DFT results

compound	symmetry	case	method	remark	smallest-magnitude principal value of the ⁹¹Zr hyperfine tensor [MHz]	A(⁹¹Zr) principal value (middle in magnitude) [MHz]	⁹¹Zr hyperfine interaction tensor eigenvalue of greatest magnitude [MHz]
monoclinic zirconia	P21/c	La_Zr–Nb_Zr center, charge +1, spin 1/2, about C1 symmetry, nucleus: Zr with 7 O at 2.03 to 2.26 Å, 2.26 Å from the atom with the most spin	HSE06	a lower, rearranged state exists; the isotropic part is numerically unsure by about 3 MHz; the isotropic part lacks core polarization	4.49	4.59	5.17
HfZrO4	Pc	Sr on Hf's site next to interstitial H, polar orthorhombic phase, Hf and Zr in alternate (001) planes, charge 0, spin 1/2, about C1 symmetry, nucleus: Zr with 7 O at 2.02 to 2.31 Å, 2.1 Å from the atom with the most spin	HSE06	this charge is never the stable one; the isotropic part is numerically unsure by about 3 MHz; the isotropic part lacks core polarization	14.1	15.4	17.3